Calculations on an O atom (bonded to 2 Ga and 1 Zn; 3.62 Å from the defect) at interstitial H (charge +1; as a hydroxyl; nearest metals Zn at 2.3 Å, Ga at 2.4 Å, Zn at 2.6 Å, Zn at 2.8 Å and Ga at 3.1 Å) in amorphous Ga-Zn oxide (Ga:Zn = 2:1) with LAK on r2SCAN geometries (remark: such values missed their lab check; a learned potential made the glass) yield a quadrupole coupling C_Q of ¹⁷O of 5.02 MHz.